Simulation summary

1. metathesis reaction InF$_{3}$ + AlI$_{3}$ → InF$_{2}$I + AlFI$_{2}$ in the gas phase: ωB97X-D3(BJ) r_In–I (new bond in product 1) 2.56 angstrom, Mayer bond order of the new In-I bond in the first product 1.17, partial atomic charge (Hirshfeld) on In in product 1 0.76 e, d(Al–F) of the new bond in the second product 1.64 angstrom, MBO of the newly formed Al–F bond in product 2 1.14, net charge on Al in the second product from Hirshfeld population analysis 0.50 e
2. Ta(110) with 4.9 Cl per nm² on its terrace, etch step *TaCl3 + *Cl → TaCl4(g) (the Ta is an adatom, and takes Cl from the terrace), 1.23 nm² cell: r2SCAN+rVV10 Ta-Cl separation at the saddle point (bond formed in the reaction) 2.82 angstrom, r‡(Ta-Cl), shorter of two cleaved bonds 3.18 angstrom, Ta-Cl distance at the transition state, a bond that the reaction breaks, longer of two 4.45 angstrom, lower bound for the TS imaginary mode (magnitude) 55 1/cm
3. a-InGaZnO$_{4}$ model prepared by cooling at 3 K/ps, In atom (bonded to 6 O; 3.52 Å from the defect) at an O vacancy holding two H (charge +2; as one H on metal and a hydroxyl; the missing O was bonded to 2 In and 1 Ga; nearest metals Ga at 1.9 Å, In at 2.0 Å, In at 2.3 Å, Ga at 3.3 Å and Zn at 3.6 Å): DFT (r2SCAN) (remark: not checked against measurements; a learned potential made the glass; without the cell's charged background, about 0.2 eV higher per unit of positive charge; with the core hole its sign may differ) In 1s binding energy shift without final-state effects, relative to the In average in the defect-free film -0.34 eV, In 1s binding energy shift in the initial-state approximation, relative to the same atom without the defect 0.10 eV
4. amorphous SiO2 with 4.1 OH per nm², reaction O-H* + MoOCl4 → O-MoOCl3* + HCl at a full inhibitor layer of trimethoxy(propyl)silane (bound by Si(nPr)(OMe)3 + H* → SiC5H13O2* + CH4O; 2.8 per nm²), less one molecule per cell,, 1.45 nm² cell, gas at 10 Pa: transition-state theory on r2SCAN+rVV10 (remark: not checked against measurements; one patch of a glass that a learned potential made; the slab has a lower form; with estimated vibrations) log10 of the site-normalized net reaction rate in s⁻¹ at 250 °C, with competing channels neglected 1.3, log10 of the site-normalized net reaction rate in s⁻¹ at 400 °C, with competing channels neglected 0.9, log10 of the site-normalized net reaction rate in s⁻¹ at 550 °C, with competing channels neglected 0.6
5. scission of chemisorbed CH$_{3}$C(C)C(CH)CH$_{3}$ into adsorbed CH$_{3}$C(C)CCH$_{3}$ and adsorbed CH on CsCl-type RuSi(110) with Ru/Si termination: rev-vdW-DF2 (remark: this method missed its lab check) transition-state energy relative to the adsorbed reactant 1.33 eV
6. wurtzite ZnO with Be on 8.33% of the cation sites, stress-free, one quasi-random Zn44Be4O48 cell, uniform polarization reversal through the layered hexagonal structure: DFT (PBEsol) (remark: not checked against measurements) activation barrier for ferroelectric switching 148.8 meV per formula unit, energy of the switched state relative to the initial state, with the dopant sites unchanged 0.0 meV per formula unit, half the switched polarization along c 88.1 μC cm⁻²
7. gaseous Me2S2, name: dimethyl disulfide: ωB97M-V//ωB97X-D3(BJ) (remark: not checked against measurements) E(neutral) − E(anion) at the anion's equilibrium geometry 1.80 eV
8. bare (0001)-oriented Ru, band of the in-plane vibration of H bonded to three Ru (the higher in wavenumber of 2 such; one mode per cell) at the reacting site after the step N2H4 → NHNH2* + H* (N2H4 dissociates at a bond to H), 1.0 nm² cell: DFT (PBEsol) (remark: not checked against measurements; the product may have lower forms) infrared intensity I$_{⊥}$ (per cell, field perpendicular to the surface plane) 0.1 km/mol
9. pair of neutral Ar and Sc atoms in vacuum, lowest electronic state found, classical scattering by the repulsive part of the potential, by centre-of-mass energy: scalar-relativistic r2SCAN (remark: not checked against measurements) momentum-transfer cross section at 100 eV 3.58 Å², momentum-transfer cross section at 300 eV 2.00 Å², momentum-transfer cross section at 1000 eV 0.938 Å², momentum-transfer cross section at 3000 eV 0.413 Å²
10. hydroxylated bixbyite In$_{2}$O$_{3}$(111) surface with 3.4 bridging OH groups per nm², surface In atom (bonded to 5 O; 1.7 Å below the surface's top heavy atom; one of 3 alike): PBEsol ΔSCF on r2SCAN+rVV10 geometries (remark: its calibration, in a metal, may not carry over) In 3d5/2 core ionization energy (vacuum-level reference, calibrated using one measured peak) 448.70 eV
11. layer of H adatoms on C54-TiSi$_{2}$(131) with Si/Ti termination (lattice constants a < b < c), 1.11 nm² cell: RPBE//rev-vdW-DF2 (remark: not checked against measurements; the surface itself rearranges) average formation energy per adsorbed species at 21.7 per square nanometre, relative to H$_{2}$ in the gas phase 0.04 eV, average formation energy per adsorbed species at 23.5 per square nanometre, relative to H$_{2}$ in the gas phase 0.09 eV
12. the gas-phase ion-pair formation e⁻ + CoF(CO) → CoF⁻ + CO⁺ + e⁻: ωB97M-V//ωB97X-D3(BJ) (remark: not checked against measurements) thermodynamic threshold (T = 0 K) 14.46 eV
13. monoclinic Ga$_{2}$O$_{3}$, substitutional Te impurity at the O site (Te$_{\mathrm{O}}$), on the O site with 3 Ga neighbours at a mean 1.91 Å, net spin 1 μB at charge +1 and 0 μB at charge 0: DD-r2SCAN (remark: one charge is never the lowest (negative U); the host also self-traps holes; from an extrapolated curve; such barriers missed their lab check, and real ones can be far lower) classical hole capture barrier at charge 0 from the configuration coordinate diagram 1.00 eV
14. amorphous 1:3:6 indium-gallium-zinc oxide, O atom (bonded to 3 Zn; 3.06 Å from the defect) at interstitial H (charge -1; as H on metal; nearest metals Zn at 1.7 Å, In at 1.9 Å, Zn at 2.8 Å, Zn at 2.9 Å and Zn at 3.2 Å): DFT (r2SCAN) (remark: not checked against measurements; a learned potential made the glass; usually not the lowest form at this charge; without the cell's charged background, about 0.2 eV higher per unit of positive charge; with the core hole its sign may differ) O 1s binding energy shift without final-state effects, relative to the O average in the defect-free film -0.47 eV, O 1s binding energy shift in the initial-state approximation, relative to the same atom without the defect -0.22 eV
15. unsupported (110) nanosheet comprising 12 cationic layers of orthorhombic Pca21-HfO$_{2}$, polar axis c, bare: r2SCAN+rVV10 (remark: not checked against measurements) cation-plane spacing d(1–2), numbered from the outermost plane, mean of top and bottom 1.300 angstrom, cation-plane spacing d(2–3), numbered from the outermost plane, mean of top and bottom 2.202 angstrom, cation-plane spacing d(3–4), numbered from the outermost plane, mean of top and bottom 1.499 angstrom, cation-plane spacing d(4–5), numbered from the outermost plane, mean of top and bottom 2.082 angstrom, cation-plane spacing d(5–6), numbered from the outermost plane, mean of top and bottom 1.554 angstrom, cation-plane spacing d(6–7), numbered from the outermost plane, mean of top and bottom 2.060 angstrom
16. free-standing wurtzite (P6_3mc) AlN(0001) slab with 2 cation layers, 2×2 cell, with 3 × (F⁻ added on the positive face and H⁺ added on the negative face) per 33 Å² cell: r2SCAN on r2SCAN+rVV10 geometries (remark: not checked against measurements) surface formation energy (mean of both faces, relative to the crystal and free HF at 0 K) -0.1 J m⁻², formation energy from bulk wurtzite (P63mc) and free HF molecules at 0 K -77.9 meV per cation
17. Si(100)-2×1 with the dangling bond of every dimer atom saturated by one F, etch step F2(g) → F (on a further Si and a further Si) + F (on the site's neighbour Si), with the surface's Si-Si parted (the first reaction of F2 near the Si-Si dimer bond of (*Si)2(*SiF)SiF; biaxially strained by -2%), 1.14 nm² cell: HSE06-D3(BJ)//r2SCAN+rVV10 (remark: its k-points omit Γ, so the gap may be too wide) calculated thin-slab energy gap before the reaction step, taking surface states into account 1.87 eV, vacuum-referenced highest occupied eigenvalue of the slab prior to the step -6.96 eV, slab conduction band minimum (CBM) including surface states, relative to vacuum, before reaction -5.09 eV, calculated bandgap of the thin slab with surface states in the adsorbed-product configuration 1.50 eV
18. unsupported (101) nanosheet comprising 6 cationic layers of orthorhombic Pca21-Hf$_{0.5}$Zr$_{0.5}$O$_{2}$, polar axis c, Hf and Zr in alternate planes, bare: r2SCAN+rVV10 (remark: this method missed its lab check) deviation of the cation interplanar spacing d_1,2 from its bulk value (planes indexed from the surface with positive polarization charge) -5.3 %, deviation of the cation interplanar spacing d_2,3 from its bulk value (planes indexed from the surface with positive polarization charge) 4.9 %, deviation of the cation interplanar spacing d_3,4 from its bulk value (planes indexed from the surface with positive polarization charge) 9.1 %, deviation of the cation interplanar spacing d_4,5 from its bulk value (planes indexed from the surface with positive polarization charge) 5.7 %, deviation of the cation interplanar spacing d_5,6 from its bulk value (planes indexed from the surface with positive polarization charge) -10.7 %
19. O interstitial within a freestanding 2H-MoS$_{2}$ monolayer: r2SCAN+rVV10 stable charge state at midgap Fermi level 0.00 e
20. adsorbate-free Ir (111) facet, P atom (in PH2; bonded to 2 H, and to 2 Ir of the surface) of reacted PH3 (split into PH2 (on Ir) and H (on Ir)), coverage 0.98 per nm²: RPBE ΔSCF on r2SCAN+rVV10 geometries (remark: its lab check passed, but had no case like this; other products may be lower) P 2p3/2 core-level binding energy (CLBE, Fermi-level reference, aligned to one measured peak) 129.96 eV
21. anatase TiO$_{2}$ [I4$_{1}$/amd, no. 141], substitutional Fe impurity at the Ti site (Fe$_{\mathrm{Ti}}$), charge +1, spin 3/2, about D2d symmetry, nucleus: O with 1 Fe at 1.86 Å and 2 Ti at 2.01 to 2.02 Å, 1.86 Å from the atom with the most spin, mean of 4 alike: hybrid DFT (HSE06) (remark: a lower, rearranged state exists) p contribution to the site's PAW-sphere spin magnetisation 0.007 electrons
22. amorphous In-Zn oxide (In:Zn = 1:2), O atom (bonded to 3 In and 1 Zn; 1.74 Å from the defect) at interstitial H (charge -1; as a hydroxyl; nearest metals Zn at 2.4 Å, Zn at 2.5 Å, In at 2.6 Å, In at 2.6 Å and In at 2.8 Å): DFT (r2SCAN) (remark: such values missed their lab check; a learned potential made the glass; it may ionize in a larger cell; metals trap two of the electrons, and in HSE06 such forms are almost never as stable as charge +1; includes a lasting rearrangement of the glass) ¹⁷O NMR quadrupolar coupling parameter C_Q 2.75 MHz, asymmetry parameter η of the electric field gradient tensor 0.12
23. gaseous GeMe3(NCO), name: (isocyanato)trimethylgermane: binary-encounter-Bethe (BEB) theory on Hartree-Fock orbitals with an ωB97M-V threshold (remark: not checked against measurements) total cross section for ionization by electron impact at 100 eV 15.2 Å², total cross section for ionization by electron impact at 200 eV 12.3 Å², total cross section for ionization by electron impact at 500 eV 7.27 Å², total cross section for ionization by electron impact at 1000 eV 4.42 Å²
24. surface step MoF$_{6}$* + Si* → MoF$_{5}$* + SiF* on the (110) face of molybdenum: harmonic transition-state theory on optB88-vdW//rev-vdW-DF2 (remark: the same calculation in rev-vdW-DF2 missed its lab check on barriers; an adsorbed state has a lower form, perhaps behind a barrier; only an estimate, as no saddle converged; further bonds break past the saddle) log10 of the forward rate constant in site⁻¹ s⁻¹ at 200 °C and unit coverages 7.4, log10 of the forward rate constant in site⁻¹ s⁻¹ at 300 °C and unit coverages 8.4, log10 of the forward rate constant in site⁻¹ s⁻¹ at 400 °C and unit coverages 9.1
25. gaseous SiHClBr, name: bromochlorosilyl radical: ωB97M-V//ωB97X-D3(BJ) Si 3p component of the MO emptied upon vertical ionization 44 %, Si 3s component of the MO emptied upon vertical ionization 17 %, Br 4p component of the MO emptied upon vertical ionization 16 %, Cl 3p component of the MO emptied upon vertical ionization 12 %, H 1s component of the MO emptied upon vertical ionization 6 %, contribution from outside the free atoms' occupied shells to the orbital emptied by vertical ionisation 4 %
26. Si$_{3}$N$_{4}$ [P6$_{3}$/m, no. 176], cleavage through a sheet of interstitial H in the (10-10) plane, β-Si3N4-type structure, 4.53 H per nm² or 1 per primitive cell of the plane, neutral cell, cut between atomic planes 1.24 Å apart, with Si outermost on both sides, with H in the crystal before cleaving: DFT (r2SCAN) H Bader charge 0.41 e, minimum H-N distance 1.04 angstrom, H site moment, m(H) 0.03 μ_B, sheet-normal dilatation 0.00 angstrom
27. reaction TiCp2* + H* → Ti(Cp)* + CpH* on Al-terminated Al3Ti(110): harmonic transition-state theory on optB88-vdW//rev-vdW-DF2 (remark: the same calculation in rev-vdW-DF2 missed its lab check on barriers; a bond is so stretched that an adsorbate may be little more than its pieces; a lower path, on which other bonds change too, may exist; the barrier may be far too high, as the path may not begin at the reactant's lowest pose; the path may not begin at the reactant's pose; DFT didn't follow the whole path) log10 of the forward rate constant in site⁻¹ s⁻¹ at 200 °C and unit coverages 4.2, log10 of the forward rate constant in site⁻¹ s⁻¹ at 300 °C and unit coverages 5.6, log10 of the forward rate constant in site⁻¹ s⁻¹ at 400 °C and unit coverages 6.7
28. amorphous In-Ga mixed oxide with a molar In-to-Ga ratio of 1:1, In atom (with a share of the trapped electrons; neighbours O at 2.11, 2.16, 2.24, 2.25 and 2.28 Å; nearest metal In at 2.91 Å; 2.39 Å from the defect) at an O vacancy holding one H (charge -1; as H on metal; the missing O was bonded to 3 In and 1 Ga; nearest metals In at 2.0 Å, Ga at 2.1 Å, In at 2.2 Å, In at 2.4 Å and Ga at 3.2 Å): DFT (r2SCAN) (remark: a learned potential made the glass; it may ionize in a larger cell; metals trap two of the electrons, and in HSE06 such forms are almost never as stable as charge +1) increase in s-electron count within the atomic sphere relative to the same atom without the defect 0.07
29. CoF* → Co* + F* step on the (100) surface of CoSi with mixed Co/Si termination: rev-vdW-DF2 (remark: the saddle has no imaginary mode on a rigid slab) breaking Co-F bond distance at the TS 2.62 angstrom, total net Bader charge of the adsorbed species in the TS geometry -0.99 e, zero-point energy contribution to the forward activation barrier -0.01 eV
30. the gas-phase reaction TaF4(NMe2) → TaHF4 + MeN=CH2: transition-state theory on ωB97M(2)//PBE0-D3(BJ) (remark: not checked against measurements; the saddle lies below the separated products) log10(k∞/s⁻¹) at 200 °C -8.0, log10(k∞/s⁻¹) at 300 °C -4.3, log10(k∞/s⁻¹) at 400 °C -1.7
31. antipolar o-Hf$_{0.5}$Zr$_{0.5}$O$_{2}$ (Pbca) containing 3.12% Al and 3.12% Ga on a cation basis plus compensating V_O on 1.56% of the O sublattice, stress-free, one quasi-random Hf15Zr15AlGaO63 cell: DFT (LDA) (remark: not checked against measurements) calculated band gap (counting any defect levels) 3.6 eV
32. NbAs [I41md], free-standing 1.21 nm thick (100) film, 7 atomic layers, 300 K, current along [010]: PBEsol on rescaled r2SCAN geometries (remark: not checked against measurements; functionals differ widely on its moments) conductance per unit width in the ballistic limit 4.32 G₀/nm, ballistic conductance per unit cross-sectional area 0.278 ×10¹⁵ S/m², ratio of ballistic conductance per cross-sectional area to that of the bulk 5.12, conductivity relative to bulk at the same constant relaxation time 2.00